DFT results

According to HSE06, a zirconium dopant on a hafnium site (Zr$_{Hf}$) in CrHf$_{2}$B$_{6}$ in #162 (1 out of 6) has a substitution energy E$_{sub}$ of -0.03 eV. At the r2SCAN+rVV10 level, a zinc dopant on a niobium site (Zn$_{Nb}$) in NbLaBa$_{2}$O$_{6}$ in #12 (1 out of 4) (remark: doubtful: it includes the strain energy of another functional's geometry) shows a substitution energy E$_{sub}$ of 10.96 eV. According to r2SCAN+SOC, an aluminum dopant on a germanium site (Al$_{Ge}$) in Hf$_{5}$Ge$_{3}$ in #193 (1 out of 12) (remark: doubtful: it includes the strain energy of another functional's geometry) has a substitution energy E$_{sub}$ of 0.84 eV. According to AM05, an indium dopant on an antimony site (In$_{Sb}$) (site 1 of 2) in BiCa$_{8}$Sb$_{5}$ in #82 (1 out of 10) has a substitution energy E$_{sub}$ of 1.09 eV. At the PBEsol level, a silicon dopant on a germanium site (Si$_{Ge}$) in GaMnGe in #129 (1 out of 8) shows a substitution energy E$_{sub}$ of -0.31 eV. At the revTPSS level, Tl substituting for Sn (site 1 of 5) in Sn5Ge2Si5 in P1 (1 in 10) (remark: doubtful: it includes the strain energy of another functional's geometry) shows a substitution energy E$_{sub}$ of 0.94 eV. At the PBEsol level, Pt substituting for V in VCo3 in Pm-3m (1 in 8) shows a substitution energy E$_{sub}$ of 1.97 eV. According to PET-OMat-S (machine-learned potential), Ca substituting for Ta (site 1 of 2) in TaIr in Pmma (1 in 12) has a substitution energy E$_{sub}$ of 1.91 eV. According to PBEsol, a lanthanum dopant on a calcium site (La$_{Ca}$) in MgCaBa in #12 (1 out of 12) has a substitution energy E$_{sub}$ of 0.48 eV. According to optB88-vdW, a tantalum dopant on a vanadium site (Ta$_{V}$) in L10 IrV in #123 (1 out of 16) (remark: doubtful: it includes the strain energy of another functional's geometry) has a substitution energy E$_{sub}$ of -0.28 eV. At the PBEsol level, a lutetium dopant on a titanium site (Lu$_{Ti}$) in rock-salt TiC (1 out of 16) shows a substitution energy E$_{sub}$ of 2.14 eV. At the LDA level, a vanadium dopant on a ruthenium site in CsCl-type AlRu (1 out of 16) (remark: doubtful: it includes the strain energy of another functional's geometry) shows a substitution energy E$_{sub}$ of 0.68 eV. At the PET-OMat-S (machine-learned potential) level, an indium dopant on a palladium site (In$_{Pd}$) (4-fold site) in RhPd$_{3}$Y$_{2}$Ge$_{4}$ in #21 (1 out of 9) shows a substitution energy E$_{sub}$ of 1.61 eV. According to LDA, a tellurium dopant on a phosphorus site (Te$_{P}$) (site 4 of 6) in Ga$_{7}$P$_{6}$As in #8 (1 out of 12) (remark: doubtful: it includes the strain energy of another functional's geometry) has a substitution energy E$_{sub}$ of 1.43 eV. At the HSE06 level, a cadmium dopant on a palladium site (Cd$_{Pd}$) (next to 4 Cu, 5 Pd and 3 Y) in Cu$_{5}$Pd$_{5}$Y$_{2}$ in #47 (1 out of 10) shows a substitution energy E$_{sub}$ of 0.96 eV. At the HSE06 level, Zr substituting for Nb in B-Nb2O5 in C2/c (1 in 8) shows a substitution energy E$_{sub}$ of 0.64 eV. According to r2SCAN+SOC, Sb substituting for As in BaRh2SnAs in I4mm (1 in 5) (remark: doubtful: it includes the strain energy of another functional's geometry) has a substitution energy E$_{sub}$ of 0.62 eV. At the PBEsol level, a tin dopant on an indium site (Sn$_{In}$) in InCu$_{4}$ in #15 (1 out of 6) shows a substitution energy E$_{sub}$ of -0.04 eV. At the r²SCAN level, a tungsten dopant on a niobium site (W$_{Nb}$) in Ru$_{3}$NbSi$_{2}$ in #123 (1 out of 4) shows a substitution energy E$_{sub}$ of 0.54 eV. At the r2SCAN+D3(BJ) level, a vanadium dopant on a hafnium site (next to 4 S, 1 Se and 1 Te) in Hf$_{5}$S$_{6}$Se$_{2}$Te$_{2}$ in #8 (1 out of 10) (remark: doubtful: two programs disagree under rVV10) shows a substitution energy E$_{sub}$ of 2.39 eV. According to r2SCAN+rVV10, an iron dopant on a nickel site (Fe$_{Ni}$) (next to 9 Ni and 3 Pt) in Ni$_{5}$Pt$_{3}$ in #12 (1 out of 15) (remark: doubtful: it includes the strain energy of another functional's geometry) has a substitution energy E$_{sub}$ of -0.50 eV. According to BEEF-vdW, an aluminum dopant on an indium site (Al$_{In}$) (8-fold site) in In$_{3}$Ir in #136 (1 out of 24) (remark: doubtful: it includes the strain energy of another functional's geometry) has a substitution energy E$_{sub}$ of -0.36 eV. At the r2SCAN+SOC level, Hg substituting for In (next to 2 Sb and 2 Te) in AgIn3Sb2Te2 in P-4m2 (1 in 12) shows a substitution energy E$_{sub}$ of 0.79 eV. According to MACE-MPA-0 (machine-learned potential), a phosphorus dopant on a sulfur site (P$_{S}$) (next to 1 Be and 3 Zn) in Zn$_{2}$CdBeS$_{4}$ in #160 (1 out of 16) has a substitution energy E$_{sub}$ of 1.71 eV. According to PBEsol, a copper dopant on a silver site (Cu$_{Ag}$) in Al$_{5}$AgCo$_{4}$ in #123 (1 out of 4) has a substitution energy E$_{sub}$ of -0.08 eV. At the r2SCAN+rVV10 level, a tantalum dopant on a titanium site (Ta$_{Ti}$) (next to 4 Ru and 4 Ti) in RuTi$_{3}$ in #225 (1 out of 24) shows a substitution energy E$_{sub}$ of 0.26 eV. According to r2SCAN+D3(BJ), a phosphorus dopant on a selenium site (P$_{Se}$) (site 1 of 2) in BiCu$_{2}$YO$_{2}$Se$_{2}$ in #99 (1 out of 8) has a substitution energy E$_{sub}$ of 1.09 eV. At the r²SCAN level, a rhodium dopant on an indium site (Rh$_{In}$) in InTi$_{3}$N in #221 (1 out of 8) (remark: doubtful) shows a substitution energy E$_{sub}$ of -1.30 eV. At the r2SCAN+SOC level, Ga substituting for Zn in VIr2Zn in P4/mmm (1 in 8) shows a substitution energy E$_{sub}$ of -0.48 eV. At the PBEsol level, a germanium dopant on an indium site (Ge$_{In}$) (site 1 of 3) in In$_{3}$Sc$_{2}$YN$_{6}$ in #25 (1 out of 6) shows a substitution energy E$_{sub}$ of 0.93 eV. According to PBEsol, a tellurium dopant on an iodine site (Te$_{I}$) (site 3 of 3) in Ba$_{4}$PI$_{5}$ in #2 (1 out of 15) has a substitution energy E$_{sub}$ of 2.08 eV. At the HSE06 level, a rhodium dopant on a tin site (Rh$_{Sn}$) in SnHgCu$_{2}$Te$_{4}$ in #121 (1 out of 4) (remark: doubtful: it includes the strain energy of another functional's geometry) shows a substitution energy E$_{sub}$ of 1.22 eV.